Simulation summary

DFT-r2SCAN gives ZnBe13S15 in Cm, no. 8 a ρ_calc of 2.56 g/cm3 and an atomisation energy per atom of 4.38 eV per atom.
Boltzmann equation in r²SCAN gives GaAlN2 in P3m1 (temperature: 300, grain: 20) an average lattice thermal conductivity at room temperature from the Boltzmann transport equation with r2SCAN of 188.61 W/m·K, a worst-direction phonon thermal conductivity k_ph at room temperature (Boltzmann transport, r2SCAN) of 135.55 W/m·K, a lattice thermal conductivity anisotropy ratio κ_max/κ_min at room temperature (BTE, r2SCAN) of 1.59, an average relative linewidth ⟨Γ/ω⟩ at room temperature from the r2SCAN phonon Boltzmann equation of 0.31 %, a relative coherence contribution to the lattice thermal conductivity at room temperature (BTE, r2SCAN) of 0.03 % and an average lattice thermal conductivity at room temperature for a grain size of 20 nm (r2SCAN) of 19.6 W/m·K.
DFT-HSE06 gives La3Cu3BiSb3 in R3c, no. 161 a net magnetic moment μ of 0.00 μB per atom.
DFT-PBEsol predicts that BaAg8 in Cmcm, no. 63 has a net magnetic moment μ of 0.00 μB per atom.
r²SCAN, at 300 K with vibrations predicts that Al16SiAs15 in I-43m, no. 217 has an equilibrium volume at room temperature (r2SCAN + phonons) of 23.08 Å3/atom.
DFT-HSE06 gives Ca3YGe2SbTeO14 in Pmna a net magnetic moment μ of 0.00 μB per atom.
r²SCANh predicts that Li3Ta3OS2F12 in Cmcm, no. 63 has a formation enthalpy of -3.08 eV per atom.
DFT-r2SCAN predicts that AgScS2 in I4_1/amd, no. 141 has a formation enthalpy of -1.38 eV per atom.